Computed values

Task: estimate the DFT (r2SCAN) result for IrRu7 (Fm-3m).
Answer: atomic volume 13.7 Å³ per atom

Task: estimate the DFT-PBEsol result for Co4Ga3Ge (P4/mmm).
Answer: formation energy -0.29 eV/atom

Q: What does evGW@r2SCAN give for TlAuCdS2 (P2/c)?
A: The calculated energy band gap is 1.42 eV.

Q: What does hybrid DFT (HSE06) give for Zr8NiPdGa2 (P422)?
A: The electronic DOS in a window of about ±0.4 eV centered on the Fermi energy is 0.865 states/eV per atom.

Q: What does DFT (r2SCAN) give for PbCdSe2 (P3m1)?
A: The electron effective mass is 0.25 m_0.

Q: What does DFT (r2SCAN) give for CaIrO3-type Ga2O3 (Cmcm)?
A: The D_calc is 6.715 g/cc, the ⟨dNN⟩ is 1.956 Å, the lattice parameter a is 2.782 Å, the b-axis length is 9.265 Å, the lattice parameter c is 7.193 Å and the shortest distance between gallium and a neighbouring atom is 1.947 Å.
Measurements on Ga2O3 (α, R-3c) find a density of 6.44 g/cm³ (X-ray density).

Q: What does DFT-PBEsol give for ZrNiSi3 (Cmmm)?
A: The formation energy is -0.71 eV/atom.

Q: What does PET-OMat-S (machine-learned potential) give for Nb3CrAl2C2 (P3m1)?
A: The second-order elastic constant C44 is 126.0 GPa, the Voigt-Reuss-Hill Poisson ratio ν_VRH is 0.232, the longitudinal acoustic velocity (polycrystalline average) is 7.013 km s⁻¹, the isotropic aggregate VS is 4.145 km s⁻¹ and the Debye temperature ΘD from the average sound velocity is 567.6 K.

Q: What does DFT (r2SCAN) give for Li2WF6 (P-31m) (P-31m order with 67% unlike pairs) (remark: doubtful: the average over energy may be far from the value at the Fermi level itself, and can even change the other way)?
A: The electronic DOS in a window of about ±0.4 eV centered on the Fermi energy is 0.896 states/eV per atom.

Q: What does DFT-PBEsol give for Be2CuScTe4 (Aem2) (remark: doubtful)?
A: The harmonic average of the effective mass of holes over crystal directions is 0.891 m_0.

Q: What does vdW-DF give for In2F3 (C2/m) (+1.5% biaxial strain in the (001) plane)?
A: The calculated energy band gap is 1.48 eV.

Q: What does hybrid DFT (HSE06) give for Zn5In2S8 (I-4m2)?
A: The lattice parameter a is 7.728 Å, the lattice parameter c is 11.00 Å, the D_calc is 4.109 g/cc, the ⟨dNN⟩ is 2.345 Å, the min. S–1NN distance is 2.313 Å and the longest S–neighbour distance in the first coordination sphere is 2.510 Å.

Task: estimate the DFT (r2SCAN) result for chromium(II) pyrophosphate (Cr2P2O7) (P21/c).
Answer: formation energy -2.29 eV/atom

Q: What does DFT (r2SCAN) give for AgAu2Pb (Cmc21) (-0.75% biaxial strain in the (100) plane) (remark: doubtful)?
A: The electronic DOS in a window of about ±0.2 eV centered on the Fermi energy is 0.357 states/eV per atom.

Q: What does HISS give for Sr2AsI (R-3m)?
A: The calculated direct band gap is 2.579 eV, the harmonic average of the effective mass of holes over crystal directions is 0.690 m_0, the Hill-averaged shear modulus GH is 18.14 GPa, the Hill-averaged Young's modulus is 44.98 GPa, the second-order elastic constant C11 is 60.46 GPa and the second-order elastic constant C12 is 16.70 GPa.

Task: estimate the r2SCAN+rVV10 result for Hf2Ni2AlAs (I-42d) (+2% uniaxial strain along [001], other dimensions held).
Answer: calculated energy band gap 0.66 eV